{"compound": "BeS", "space_group": "F-43m, No. 216", "system": "in the BeSe lattice", "method": "DD-r2SCANH", "calculated smallest direct gap [eV]": 6.367}
{"compound": "BeZn2Te3", "space_group": "P3m1, No. 156", "system": "pressure: 2 GPa", "method": "HSEsol", "lowest optical phonon at the zone centre (negative if imaginary) [cm⁻¹]": 39.66}
{"compound": "Sr3AsSb", "space_group": "Pmmn, No. 59", "method": "SevenNet-0 (machine-learned potential)", "lowest optical phonon at the zone centre (negative if imaginary) [cm⁻¹]": 30.04}
{"compound": "Pd3Zn", "space_group": "Pm-3m", "system": "+1.5% biaxial strain in the (001) plane", "method": "HSE12", "volume [Å³ per atom]": 14.6}